Computed values

Formula & System & Theory & E$_{sol}$(Ir_Si) [eV] & Enthalpy of solution of Ir substituting for Si at the solubility limit [eV] & ΔV per Ir-for-Si substitution [Å3] & E$_{b}$(Ir_Si–vacancy) [eV] \\
\hline
FeB-type hafnium monosilicide & dilute Ir impurity & r2SCAN meta-GGA & -0.78 & 0.99 & 7.1 & -0.39 \\